Simulation summary

## bare Co(0001) slab, surface Co atom (bonded to 9 Co, and to Cl and Mo of the adsorbate; 0.1 Å above the adsorbate-free surface's top heavy atom) beside reacted MoO2Cl2 (split into ClMoO2 (on Co) and Cl (on Co)), θ = 1.19 nm⁻²
PBEsol ΔSCF on r2SCAN+rVV10 geometries results
remark: its lab check passed, but had no case like this; other products may be lower; about the mean of a spin-split line
Co 2p3/2 binding energy shift relative to the substrate peak: -0.18 eV

## adsorbate-free (111) surface of CoSi2 with Si/Co/Si as its top three atomic layers, surface Co atom (bonded to 7 Si, and to C of the adsorbate; 0.5 Å below the adsorbate-free surface's top heavy atom) beside reacted hexafluorobutadiene (split into C4F5 (on Co and Si) and F (on Si)), θ = 0.91 nm⁻²
RPBE ΔSCF on r2SCAN+rVV10 geometries results
remark: its lab check passed, but had no case like this; other products may be lower
Co 2p3/2 binding energy shift relative to the substrate peak: 0.09 eV